{"formula": "one Zn atom on free-standing monolayer 1H-MoSe2 with one Mo vacancy", "case": "where it lands", "xc": "r2SCAN+rVV10", "remark": "this method missed its lab check", "absolute out-of-plane displacement from the sheet mid-plane [Å]": 0.37}
{"formula": "one W atom on free-standing monolayer 1H-WSe2 with two Se vacancies, one in each face and as close as they can be", "case": "at the transition state for passing through", "xc": "r2SCAN+rVV10", "absolute out-of-plane displacement from the sheet mid-plane [Å]": 0.46, "Bader charge of W [e]": 0.23, "Hirshfeld atomic spin moment, W [Bohr magnetons]": 1.31, "net spin magnetization [Bohr magnetons]": 2, "shortest W-W separation [Å]": 2.43, "shortest W-Se distance [Å]": 2.71}
{"formula": "Ag adatom on free-standing graphene with a divacancy having 4 edge C atoms substituted by N", "case": "at its most stable site", "xc": "r2SCAN+rVV10", "absolute out-of-plane displacement from the sheet mid-plane [Å]": 0.37, "Bader charge of Ag [e]": 0.91, "Hirshfeld atomic spin moment, Ag [Bohr magnetons]": 0.42, "net spin magnetization [Bohr magnetons]": 1, "shortest Ag-N distance [Å]": 2.02}
{"formula": "one Cr atom on free-standing graphene with a single C vacancy under 2% biaxial tensile strain", "case": "at the transition state for crossing the sheet", "xc": "r2SCAN+rVV10", "absolute out-of-plane displacement from the sheet mid-plane [Å]": 0.00, "Bader charge of Cr [e]": 1.15, "Hirshfeld atomic spin moment, Cr [Bohr magnetons]": 2.39, "net spin magnetization [Bohr magnetons]": 2, "shortest Cr-C distance [Å]": 1.75, "E_def of the sheet [eV]": 1.03}
{"formula": "one Re atom on free-standing graphene with a four-atom hole (one C and its three neighbours)", "case": "where it lands", "xc": "r2SCAN+rVV10", "remark": "this method missed its lab check", "absolute out-of-plane displacement from the sheet mid-plane [Å]": 0.00}
{"formula": "single Pd atom on unsupported monolayer hexagonal BN with a six-atom ring hole passivated by 6 H, one per rim atom", "case": "where the adatom comes to rest", "xc": "r2SCAN+rVV10", "remark": "this method missed its lab check", "absolute out-of-plane displacement from the sheet mid-plane [Å]": 0.48}
{"formula": "one Y atom on a free-standing 1H-WS2 monolayer with an S tetravacancy, two adjacent sites vacant in both the top and bottom faces", "case": "at the transition state for crossing the sheet", "xc": "r2SCAN+rVV10", "absolute out-of-plane displacement from the sheet mid-plane [Å]": 0.66, "Bader charge of Y [e]": 1.67, "Hirshfeld atomic spin moment, Y [Bohr magnetons]": 0.04, "net spin magnetization [Bohr magnetons]": 1, "shortest Y-S distance [Å]": 2.71, "shortest Y-W distance [Å]": 2.76}
{"formula": "single Au atom on freestanding 1T-HfS2 monolayer with two S vacancies at nearest sites on opposite faces", "case": "at the transition state for crossing the sheet", "xc": "r2SCAN+rVV10", "absolute out-of-plane displacement from the sheet mid-plane [Å]": 0.01, "Bader charge of Au [e]": -0.75, "Hirshfeld atomic spin moment, Au [Bohr magnetons]": 0.01, "net spin magnetization [Bohr magnetons]": 1, "shortest Au-Hf distance [Å]": 2.56, "E_def of the sheet [eV]": 0.73}
{"formula": "one Li atom on a free-standing 1H-MoSe2 sheet missing one complete MoSe_6 trigonal prism", "case": "at its most stable site", "xc": "r2SCAN+rVV10", "absolute out-of-plane displacement from the sheet mid-plane [Å]": 0.85, "Bader charge of Li [e]": 0.89, "Hirshfeld atomic spin moment, Li [Bohr magnetons]": 0.06, "net spin magnetization [Bohr magnetons]": 5, "shortest Li-Mo distance [Å]": 3.30}
{"formula": "single Al atom on freestanding 1T-HfSe2 monolayer with two Se vacancies at nearest sites on opposite faces", "case": "where the adatom comes to rest", "xc": "r2SCAN+rVV10", "remark": "this method missed its lab check", "absolute out-of-plane displacement from the sheet mid-plane [Å]": 1.58}
{"formula": "one Rh atom on free-standing monolayer 1H-MoS2 with two S vacancies, one in each face and as close as they can be, at 2% biaxial tension", "case": "where it lands", "xc": "r2SCAN+rVV10", "remark": "this method missed its lab check", "absolute out-of-plane displacement from the sheet mid-plane [Å]": 1.80}
{"formula": "one Si atom on free-standing graphene with a divacancy", "case": "translocation transition state", "xc": "r2SCAN+rVV10", "distance from the centre plane of the sheet [Å]": 1.58, "Bader charge on Si [e]": 1.35, "magnetic moment in the PAW sphere of Si [μB]": 0.00, "minimum interatomic distance d_min between guest silicon and the sheet's carbon [Å]": 1.95, "largest sheet-atom displacement [Å]": 0.31, "distortion energy of the sheet [eV]": 2.06}